{"compound": "tetragonal CaZn2Al2", "space_group": "P4/nmm, tetragonal", "system": "Sn_Zn (5-fold site), with 5% tin", "method": "DFT (r2SCAN)", "a-axis length [Å]": 4.185, "lattice parameter c [Å]": 11.11, "doped-site bond distance d_avg, averaged over the 5 nearest neighbours [Å]": 2.760, "change in cell volume per atom [%]": 1.317}
{"compound": "GaAl3P2Sb2", "space_group": "Cm", "system": "Sn substituting for Sb (site 2 of 2), 1 in 12", "method": "DFT (r2SCAN)", "a-axis length [Å]": 13.63, "lattice constant b [Å]": 4.065, "lattice parameter c [Å]": 7.177, "doped-site bond distance d_avg, averaged over the 4 nearest neighbours [Å]": 2.635, "change in cell volume per atom [%]": -0.058}
{"compound": "tetragonal Ba3Rh2O7", "space_group": "I4/mmm, tetragonal", "method": "DFT (r2SCAN)", "a-axis length [Å]": 4.011, "lattice parameter c [Å]": 21.38}
{"compound": "cubic YbPt3", "space_group": "Pm-3m, cubic", "system": "Fe_Pt, on 1 of 24 sublattice sites", "method": "DFT (PBEsol)", "a-axis length [Å]": 4.035, "doped-site bond distance d_avg, averaged over the 12 nearest neighbours [Å]": 2.825, "change in cell volume per atom [%]": -0.261}